amorphous InGaZnO4 with a low mass density of 5.53 g cm⁻³, O atom (bonded to 2 Ga and 1 Zn; 3.29 Å from the defect) at interstitial H (charge -1; as a hydroxyl; nearest metals Zn at 2.3 Å, Zn at 2.4 Å, Ga at 3.0 Å, In at 3.0 Å and Zn at 3.0 Å) by r²SCAN (remark: not checked against measurements; a learned potential made the glass; metals trap two of the electrons, and in HSE06 such forms are almost never as stable as charge +1; includes a lasting rearrangement of the glass; without the cell's charged background, about 0.2 eV higher per unit of positive charge; with the core hole its sign may differ) → initial-state O 1s core-level binding energy shift relative to the O average in the defect-free film 0.18 eV, initial-state chemical shift of the O 1s XPS binding energy from the same atom's defect-free value -0.13 eV
In-Ga-Zn oxide (amorphous, 2:1:1 metal atomic ratio), O atom (bonded to 2 In and 1 Ga; to 2 In, 1 Ga and 1 Zn without the defect; 2.84 Å from the defect) at an O vacancy holding one H (charge +1; as H on metal; the missing O was bonded to 2 In, 1 Ga and 1 Zn; nearest metals In at 2.1 Å, Zn at 2.2 Å, In at 2.2 Å, Ga at 2.5 Å and Zn at 3.0 Å) by r²SCAN (remark: not checked against measurements; a learned potential made the glass; without the cell's charged background, about 0.2 eV higher per unit of positive charge; with the core hole its sign may differ) → initial-state O 1s core-level binding energy shift relative to the O average in the defect-free film 0.11 eV, initial-state chemical shift of the O 1s XPS binding energy from the same atom's defect-free value -0.03 eV
In-Ga-Zn oxide (amorphous, 1:1:2 metal atomic ratio), O atom (bonded to 2 In, 1 Ga and 1 Zn; 3.17 Å from the defect) at an O vacancy holding one H (charge +1; as H on metal; the missing O was bonded to 2 In and 2 Zn; nearest metals In at 1.9 Å, Zn at 2.5 Å, In at 2.6 Å, Zn at 3.0 Å and Zn at 3.4 Å) by r²SCAN (remark: not checked against measurements; a learned potential made the glass; without the cell's charged background, about 0.2 eV higher per unit of positive charge; with the core hole its sign may differ) → initial-state O 1s core-level binding energy shift relative to the O average in the defect-free film 0.48 eV, initial-state chemical shift of the O 1s XPS binding energy from the same atom's defect-free value -0.06 eV
amorphous In-Ga-Zn oxide (In:Ga:Zn = 5:1:3), O atom (bonded to 1 In, 1 Ga and 1 Zn; 3.18 Å from the defect) at interstitial H (charge +1; as a hydroxyl; nearest metals Zn at 2.3 Å, In at 2.6 Å, In at 2.7 Å, In at 2.7 Å and Zn at 3.0 Å) by r²SCAN (remark: not checked against measurements; a learned potential made the glass; without the cell's charged background, about 0.2 eV higher per unit of positive charge; with the core hole its sign may differ) → initial-state O 1s core-level binding energy shift relative to the O average in the defect-free film 0.25 eV, initial-state chemical shift of the O 1s XPS binding energy from the same atom's defect-free value 0.24 eV
non-crystalline In-Zn oxide of metal composition In:Zn = 1:1, O atom (bonded to 1 In and 3 Zn; 3.19 Å from the defect) at an O vacancy holding one H (charge +1; as H on metal; the missing O was bonded to 1 In and 3 Zn; nearest metals Zn at 1.9 Å, Zn at 2.0 Å, Zn at 2.1 Å, Zn at 2.7 Å and In at 3.0 Å) by r²SCAN (remark: not checked against measurements; a learned potential made the glass; includes a lasting rearrangement of the glass; without the cell's charged background, about 0.2 eV higher per unit of positive charge; with the core hole its sign may differ) → initial-state O 1s core-level binding energy shift relative to the O average in the defect-free film 0.37 eV, initial-state chemical shift of the O 1s XPS binding energy from the same atom's defect-free value 0.03 eV
amorphous In-Ga-Zn oxide (In:Ga:Zn = 5:1:6), O atom (bonded to 2 In and 2 Zn; 3.90 Å from the defect) at interstitial H (charge -1; as a hydroxyl; nearest metals In at 2.6 Å, Zn at 2.6 Å, In at 2.7 Å, Zn at 2.7 Å and In at 2.8 Å) by r²SCAN (remark: not checked against measurements; a learned potential made the glass; the structure isn't a minimum in HSE06; it may ionize in a larger cell; metals trap two of the electrons, and in HSE06 such forms are almost never as stable as charge +1; without the cell's charged background, about 0.2 eV higher per unit of positive charge; with the core hole its sign may differ) → initial-state O 1s core-level binding energy shift relative to the O average in the defect-free film 0.04 eV, initial-state chemical shift of the O 1s XPS binding energy from the same atom's defect-free value -0.03 eV
In-Ga-Zn oxide (amorphous, 2:2:1 metal atomic ratio), O atom (bonded to 2 In and 1 Ga; 2.60 Å from the defect) at interstitial H (charge -1; as H on metal; nearest metals In at 1.9 Å, In at 2.0 Å, Zn at 2.5 Å, Ga at 2.7 Å and Zn at 3.1 Å) by r²SCAN (remark: not checked against measurements; a learned potential made the glass; usually not the lowest form at this charge; includes a lasting rearrangement of the glass; without the cell's charged background, about 0.2 eV higher per unit of positive charge; with the core hole its sign may differ) → initial-state O 1s core-level binding energy shift relative to the O average in the defect-free film -0.08 eV, initial-state chemical shift of the O 1s XPS binding energy from the same atom's defect-free value -0.13 eV
In-Ga-Zn oxide (amorphous, 1:3:6 metal atomic ratio), O atom (bonded to 2 In and 2 Zn; 3.00 Å from the defect) at an O vacancy (charge 0; the missing O was bonded to 4 Zn; nearest metals Zn at 1.6 Å, Zn at 1.7 Å, Zn at 1.8 Å, Zn at 1.9 Å and Zn at 2.7 Å) by r²SCAN (remark: not checked against measurements; a learned potential made the glass; with the core hole its sign may differ) → initial-state O 1s core-level binding energy shift relative to the O average in the defect-free film -0.06 eV, initial-state chemical shift of the O 1s XPS binding energy from the same atom's defect-free value 0.18 eV
In-Ga-Zn oxide (amorphous, 2:1:2 metal atomic ratio), O atom (bonded to 1 In, 1 Ga and 1 Zn; 2.71 Å from the defect) at an O vacancy holding two H (charge +2; as one H on metal and a hydroxyl; the missing O was bonded to 2 In, 1 Ga and 1 Zn; nearest metals Zn at 1.9 Å, In at 2.2 Å, Ga at 2.4 Å, In at 2.6 Å and Zn at 3.2 Å) by r²SCAN (remark: not checked against measurements; a learned potential made the glass; without the cell's charged background, about 0.2 eV higher per unit of positive charge; with the core hole its sign may differ) → initial-state O 1s core-level binding energy shift relative to the O average in the defect-free film -0.15 eV, initial-state chemical shift of the O 1s XPS binding energy from the same atom's defect-free value 0.00 eV
non-crystalline In-Ga oxide of metal composition In:Ga = 3:1, O atom (bonded to 2 In and 1 Ga; 2.46 Å from the defect) at interstitial H (charge -1; as H on metal; nearest metals In at 1.8 Å, In at 2.0 Å, Ga at 2.4 Å, In at 2.9 Å and In at 3.5 Å) by r²SCAN (remark: not checked against measurements; a learned potential made the glass; usually not the lowest form at this charge; includes a lasting rearrangement of the glass; without the cell's charged background, about 0.2 eV higher per unit of positive charge; with the core hole its sign may differ) → initial-state O 1s core-level binding energy shift relative to the O average in the defect-free film -0.02 eV, initial-state chemical shift of the O 1s XPS binding energy from the same atom's defect-free value -0.02 eV
In-Ga-Zn oxide (amorphous, 2:3:1 metal atomic ratio), O atom (bonded to 2 Ga and 1 Zn; 3.73 Å from the defect) at interstitial H (charge +1; as a hydroxyl; nearest metals Ga at 2.4 Å, Ga at 2.7 Å, In at 2.7 Å, Zn at 2.8 Å and Ga at 2.9 Å) by r²SCAN (remark: not checked against measurements; a learned potential made the glass; without the cell's charged background, about 0.2 eV higher per unit of positive charge; with the core hole its sign may differ) → initial-state O 1s core-level binding energy shift relative to the O average in the defect-free film -0.26 eV, initial-state chemical shift of the O 1s XPS binding energy from the same atom's defect-free value 0.31 eV
non-crystalline In-Zn oxide of metal composition In:Zn = 2:1, O atom (bonded to 2 In and 2 Zn; 3.58 Å from the defect) at an O vacancy holding two H (charge +2; as one H on metal and a hydroxyl; the missing O was bonded to 2 In and 2 Zn; nearest metals In at 2.0 Å, Zn at 2.1 Å, In at 2.7 Å, Zn at 3.3 Å and Zn at 3.4 Å) by r²SCAN (remark: not checked against measurements; a learned potential made the glass; without the cell's charged background, about 0.2 eV higher per unit of positive charge; with the core hole its sign may differ) → initial-state O 1s core-level binding energy shift relative to the O average in the defect-free film -0.17 eV, initial-state chemical shift of the O 1s XPS binding energy from the same atom's defect-free value 0.20 eV
am-Ga2O3, O atom (bonded to 3 Ga; 2.62 Å from the defect) at an O vacancy (charge +2; the missing O was bonded to 3 Ga; nearest metals Ga at 1.9 Å, Ga at 2.1 Å, Ga at 2.3 Å, Ga at 3.0 Å and Ga at 3.1 Å) by r²SCAN (remark: not checked against measurements; a learned potential made the glass; includes a lasting rearrangement of the glass; without the cell's charged background, about 0.2 eV higher per unit of positive charge; with the core hole its sign may differ) → initial-state O 1s core-level binding energy shift relative to the O average in the defect-free film -0.19 eV, initial-state chemical shift of the O 1s XPS binding energy from the same atom's defect-free value 0.07 eV
In-Ga-Zn oxide (amorphous, 1:2:1 metal atomic ratio), O atom (bonded to 1 In, 1 Ga and 2 Zn; 2.55 Å from the defect) at interstitial H (charge -1; as H on metal; nearest metals Zn at 1.7 Å, Ga at 1.9 Å, Ga at 2.5 Å, Ga at 2.8 Å and Zn at 3.1 Å) by r²SCAN (remark: not checked against measurements; a learned potential made the glass; usually not the lowest form at this charge; includes a lasting rearrangement of the glass; without the cell's charged background, about 0.2 eV higher per unit of positive charge; with the core hole its sign may differ) → initial-state O 1s core-level binding energy shift relative to the O average in the defect-free film 0.07 eV, initial-state chemical shift of the O 1s XPS binding energy from the same atom's defect-free value -0.14 eV
am-In2O3, O atom (bonded to 3 In; 3.09 Å from the defect) at interstitial H (charge +1; as a hydroxyl; nearest metals In at 2.5 Å, In at 2.6 Å, In at 2.9 Å, In at 3.1 Å and In at 3.3 Å) by r²SCAN (remark: not checked against measurements; a learned potential made the glass; the structure isn't a minimum in HSE06; without the cell's charged background, about 0.2 eV higher per unit of positive charge; with the core hole its sign may differ) → initial-state O 1s core-level binding energy shift relative to the O average in the defect-free film -0.31 eV, initial-state chemical shift of the O 1s XPS binding energy from the same atom's defect-free value 0.01 eV